Calculated properties

WC run on (11-20) Ga2AlP3 surface (P3m1), 7.7 Å thick finished: electron affinity = 4.17 eV
PBE run on SiGeO4 (P21), (100) surface, 13.2 Å film finished: ionization potential = 6.75 eV
LDA run on MgZn3I8 (P-3m1) finished: elastic constant C33 = 43.40 GPa, elastic constant C44 = 11.38 GPa, highest zone-centre vibration of the computed cell = 250.1 cm⁻¹, energy of mixing from MgI2 and ZnI2 in the P-3m1 structure = 5.063 meV/atom, Poisson's ratio (Hill average) = 0.286
PBE run on (100) LiAl3 surface (I4/mmm), 12.1 Å thick finished: surface energy = 0.90 J/m²
rev-vdW-DF2 run on NbWS2Te2 (P-6m2) finished: elastic constant C33 = 52.13 GPa, elastic constant C44 = 15.10 GPa, Poisson's ratio (Hill average) = 0.353
PET-OMat-S (machine-learned potential) run on HfIrSi2 (Pmn2_1) finished: bulk modulus = 175 GPa
PBEsol run on AuAg12In3 (Pmmm), Cd_{Ag} center (site 5 of 5), dopant: Cd, 8.33% finished: density of states within about 0.4 eV of the Fermi level = 0.288 states/eV per atom
PBE run on (100) TiGeSb surface (P4/nmm), 9.2 Å thick (remark: doubtful: it includes the strain energy of another functional's geometry) finished: surface energy = 1.20 J/m²
PBEsol run on Sn3CGe2 (P3m1), v_{Sn}^0 center (next to 1 C), 24-atom cell, μi = μi(pure element) finished: defect formation energy = 1.78 eV
vdW-DF-cx run on Ga2AlAs2Sb (I-4m2), (100) surface, 4.2 Å film finished: computed band gap = 1.15 eV
revTPSS run on D022 NbAl3 (I4/mmm) finished: density of states within about 0.4 eV of the Fermi level = 0.151 states/eV per atom
r2SCAN+D3(BJ) run on HfZrNbS6 (P3m1), Zr_{Nb}^0 center, 36-atom supercell finished: mean outward shift of the defect site's first shell of neighbours = 0.053 Å, largest shift of a host atom = 0.055 Å
r2SCAN run on Ga5N2P2As (R3m), (11-20) surface, 7.2 Å film finished: ionization potential = 5.43 eV
revPBE run on Pb2HfZrO6 (R3m), Hf_{Pb}^0 center (site 1 of 2), 30-atom cell, μi = μi(pure element) (remark: doubtful: it includes the strain energy of another functional's geometry) finished: defect formation energy = 0.63 eV
SevenNet-0 (machine-learned potential) run on α-tin(II) oxide, isolated sheet, 1 layer thick (remark: doubtful: it includes the strain energy of another functional's geometry) finished: energy of formation = -1.30 eV per atom
r2SCAN run on (0001) Au2Ag surface (P-3m1), 14.1 Å thick finished: computed band gap = 0.00 eV